1. rhombohedral TiSnO$_{3}$ (space group R3m): r2SCAN+rVV10 crystallographic density D$_{x}$ 5.72 g/cm³, E$_{compound}$ − E$_{competing}$ phases 103 meV per atom, E$_{coh}$ 5.90 eV atom⁻¹
2. cubic Sr$_{2}$Ge (space group Fm$\bar{3}$m): r2SCAN meta-GGA crystallographic density D$_{x}$ 3.68 g/cm³, E$_{compound}$ − E$_{competing}$ phases 7 meV per atom, E$_{coh}$ 3.13 eV atom⁻¹
3. tetragonal ordered Mg$_{0.5}$Zn$_{0.5}$Pd (space group P4/mmm): r2SCAN meta-GGA crystallographic density D$_{x}$ 8.50 g/cm³, E$_{coh}$ 3.50 eV atom⁻¹, DOS at the Fermi level 0.23 per eV per atom
4. BaS2O3 (space group P-1): r2SCAN+rVV10 crystallographic density D$_{x}$ 3.71 g/cm³, E$_{coh}$ 4.82 eV atom⁻¹
5. OsO2 (space group C2/m): r2SCAN meta-GGA crystallographic density D$_{x}$ 11.69 g/cm³, E$_{compound}$ − E$_{competing}$ phases 94 meV per atom, E$_{coh}$ 5.55 eV atom⁻¹, DOS at the Fermi level 0.04 per eV per atom [experimental value: OsO2 (P42/mnm): cohesive energy 5.47 eV per atom (heats of formation); OsO2 (tetragonal, P42/mnm): density 11.37 g/cm³ (294 K)]
6. monoclinic Li$_{2}$Co$_{2}$(SO$_{4}$)$_{3}$ (space group C2): r2SCAN+U crystallographic density D$_{x}$ 2.81 g/cm³, E$_{compound}$ − E$_{competing}$ phases 42 meV per atom
7. rhombohedral MgNiTi$_{2}$O$_{6}$ (space group R3): r2SCAN+U crystallographic density D$_{x}$ 4.48 g/cm³, E$_{compound}$ − E$_{competing}$ phases -3 meV per atom
8. triclinic Pb$_{9}$C$_{36}$ClF$_{17}$ (space group P1): r2SCAN+rVV10 crystallographic density D$_{x}$ 5.49 g/cm³, E$_{compound}$ − E$_{competing}$ phases 19 meV per atom, E$_{coh}$ 6.18 eV atom⁻¹, DOS at the Fermi level 0.00 per eV per atom
9. orthorhombic NaVO$_{3}$ (space group Cmcm): r2SCAN+U crystallographic density D$_{x}$ 2.77 g/cm³, E$_{compound}$ − E$_{competing}$ phases 11 meV per atom [experimental value: NaVO3 (β, metamunirite, Pnma): density 2.92 g/cm³ (calculated from unit cell, X-ray)]
10. orthorhombic Mn$_{4}$O$_{3}$F$_{5}$ (space group Imm2): r2SCAN meta-GGA crystallographic density D$_{x}$ 4.40 g/cm³, E$_{compound}$ − E$_{competing}$ phases 36 meV per atom, E$_{coh}$ 4.68 eV atom⁻¹, DOS at the Fermi level 0.14 per eV per atom
11. orthorhombic RbCu$_{4}$Se$_{4}$ (space group Cmmm): r2SCAN meta-GGA crystallographic density D$_{x}$ 4.90 g/cm³, E$_{compound}$ − E$_{competing}$ phases 7 meV per atom, E$_{coh}$ 3.38 eV atom⁻¹, DOS at the Fermi level 0.49 per eV per atom
12. monoclinic Gd$_{3}$SbO$_{3}$ (space group C2/m): DFT (PBE) crystallographic density D$_{x}$ 7.76 g/cm³, E$_{compound}$ − E$_{competing}$ phases 3 meV per atom, E$_{coh}$ 6.11 eV atom⁻¹